Formula	Symmetry	Case	Functional	Remark	Distance between the Ca-O neighbours that the load stretches most (at 32.5% tensile strain) [Å]	Distance between the Ca-O neighbours that the load stretches most (at 35% tensile strain) [Å]	Distance between the Ca-O neighbours that the load stretches most (at 37.5% tensile strain) [Å]
CaO	Fm-3m	in tension along [110], other stresses relaxed	r2SCAN	past the first instability in r2SCAN	2.819	2.858	2.898